Computed values

A Cl atom (in BCl2; bonded to B; one of 2 alike) of the adsorbed product of the step O-H* + BCl3 → O-BCl2* + HCl on a-SiO2 (4.1 OH/nm²) (at a coverage of 0.69/nm²) was studied in PBEsol ΔSCF on r²SCAN+rVV10 geometries (remark: not checked against measurements; one small patch, and a learned potential made the glass; the surface is metastable, as it has a lower form; the product may have lower forms), where its Cl 2p3/2 CLS vs. B-bonded Cl in gas-phase BCl3 equals -0.78 eV.
MoF6 adsorbed on a full inhibitor layer of butanethiol (bound by BuSH → C4H9S* + ½ H2; 5.6 per nm²), less one molecule per cell, on clean TiN(100) (in-plane cell area 1.78 nm²) was studied in transition-state theory on rev-vdW-DF2//r²SCAN+rVV10 (remark: not checked against measurements; it binds more strongly between the inhibitors; the adsorbed precursor is ionized, so this holds only at about one per cell; the reference layer relaxed to a lower form; with estimated vibrations), where its Arrhenius activation energy Ea,des for desorption of the intact molecule, T = 400 °C equals 0.75 eV, its 250 °C rate constant for desorption as the intact molecule, as log10(k/s⁻¹) equals 8.0, its 400 °C rate constant for desorption as the intact molecule, as log10(k/s⁻¹) equals 9.7 and its 550 °C rate constant for desorption as the intact molecule, as log10(k/s⁻¹) equals 10.7.
the C + K system (two neutral atoms in free space) (state: lowest found, energy reference: free atoms) was studied in scalar-relativistic Hartree-Fock (remark: not checked against measurements), where its pair potential V(r) at r = 0.1 Å equals 8568.2 eV, its pair potential V(r) at r = 0.125 Å equals 6033.6 eV, its pair potential V(r) at r = 0.15 Å equals 4473.7 eV, its pair potential V(r) at r = 0.2 Å equals 2690.9 eV, its pair potential V(r) at r = 0.25 Å equals 1720.8 eV and its pair potential V(r) at r = 0.3 Å equals 1147.0 eV.
Within DFT (r2SCAN), an O vacancy defect in rutile germanium oxide [P42/mnm] (most stable configuration of each charge state) (remark: not checked against measurements) is found to have a lowest principal value of the elastic dipole tensor for q = +2, EF = E_VBM (positive = expansive) of -4.5 eV, an elastic dipole P_mid (intermediate eigenvalue, positive for outward expansion of the crystal), charge +2, EF = VBM of 7.2 eV and a most positive principal value of the elastic dipole tensor for charge state +2, Fermi level pinned at the VBM (positive for an expansive defect) of 13.3 eV.
the gas-phase reaction YH3 → YH2 + H was studied in a collision-limit estimate on CCSD(T)//PBE0-D3(BJ) (remark: not checked against measurements), where its log10 of the upper limit to the high-pressure-limit rate constant (s⁻¹) at 200 °C equals -17.5, its log10 of the upper limit to the high-pressure-limit rate constant (s⁻¹) at 300 °C equals -11.6 and its log10 of the upper limit to the high-pressure-limit rate constant (s⁻¹) at 400 °C equals -7.5.
Within LC-ωPBE-D3(BJ)/SMD//B3LYP-D4, Si–H bond cleavage in SiF3-H by F⁻ in aqueous solution (1 M etchant, 3 more waters treated explicitly, associative channel) (remark: this method missed its lab check; no saddle was found, so a constrained structure stands in for it) is found to have a free energy of the Si–F bond-forming transition state TS1 relative to the isolated reactants at 25 °C of 32.6 kJ mol⁻¹.
Within rev-vdW-DF2//r²SCAN+rVV10, the reaction NH2(surface) + HCl(g) → Cl(surface) + NH3(g) on AlN(0001) having three Al–NH2 and one Al–NH3 per four top-layer Al atoms, with 6.0 Al–NH2 per nm² then converted to Al–Cl (1.00 nm² slab cell) (remark: not checked against measurements; a rebuilt layer, which a real surface needn't reach; the polar slab has an unscreened field) is found to have a coverage-averaged reaction energy, 0 → this coverage of -0.84 eV and a ΔEr averaged over the coverage interval starting at 3.0 nm⁻² and ending at this coverage of -0.72 eV.
Within DFT-PBEsol, interstitial Ru in ferroelectric orthorhombic hafnium dioxide (in the lowest-energy configuration along its migration path) (remark: a rival form or path lies close; not checked against measurements) is found to have a defect relaxation volume in charge state +1 at EF = E_VBM of 15.2 Å^3 and a relaxation volume at charge +1, Fermi level at the bottom of the conduction band of 17.0 Å^3.
anatase TiO2 ((112) film at -0.5% biaxial strain, space group C2/c) was studied in r²SCAN+rVV10 (remark: not checked against measurements), where its relative contribution of O orbitals to the VB edge equals 0.97 and its Ti contribution to the conduction band minimum equals 0.98.
the elementary step CHCCCHCHC* + * → CCHCHC* + CHC* on Ir(211) was studied in harmonic transition-state theory on optB88-vdW//rev-vdW-DF2 (remark: the same calculation in rev-vdW-DF2 missed its lab check on barriers), where its log10 kf(200 °C) in s⁻¹ equals 1.3, its log10 kf(300 °C) in s⁻¹ equals 3.3, its log10 kf(400 °C) in s⁻¹ equals 4.8 and its 300 °C reverse rate constant per site at unit coverages, log10(k/s⁻¹) equals 0.4.
Within PBEsol (partly with r²SCAN force constants) + T-matrix and Boltzmann transport, a substitutional Nb impurity in Si (elemental silicon) (q = -1, 2S = 2, no scattering by free electrons or holes) (remark: the same calculation in r2SCAN missed its lab check on dopants that give free carriers; leaves out scattering by the defect's spin or reorientation; rough, as it's largely extrapolated to long waves; from a small supercell, whose images affect the defect strongly) is found to have a lattice thermal conductivity κL (300 K, 1e21 defects/cm³) of 19.9 W/m-K.
interstitial H in amorphous In-Zn oxide (In:Zn = 1:3) (charge +1, as a hydroxyl whose O is bonded to Zn at 1.96 Å, Zn at 2.10 Å, Zn at 2.13 Å, with the next O 1.93 Å from H) was studied in DFT (r2SCAN) (remark: a learned potential made the glass; this method's wavenumbers just missed their lab check), where its harmonic ν(O-H) equals 3395 1/cm, its O-H bond length equals 0.981 Å and its Bader charge on H equals 0.59 e.
an additional H atom in a-Ta2N (in equilibrium with ideal H2(g), most favorable site 50% filled, mean across cells) was studied in RPBE on rescaled r²SCAN geometries (remark: not checked against measurements; a learned potential made the glass), where its log10 of the gas pressure in bar at 25 °C equals -5.9, its log10 of the gas pressure in bar at 100 °C equals -3.4 and its log10 of the gas pressure in bar at 400 °C equals 1.3.
V3GeN [Cmcm] (r2SCAN structure, axes a < c < b) was studied in DFT-PBEsol (remark: a lower, magnetic state may exist), where its average Fermi velocity equals 2.75 ×10⁵ m/s.
Within r²SCAN-D4//PBE0-D3(BJ), the gas-phase reaction TiF4 + H2 → TiHF3 + HF (remark: not checked against measurements) is found to have an enthalpy of reaction at 298 K of 205.9 kJ mol⁻¹.
Within DD-RSH-CAM, Zr on In's site in zinc-blende InAs [F-43m] (remark: this method missed its lab check) is found to have a maximum stable charge state, q_max of 1 e and a lowest stable charge state q of 0.00 e.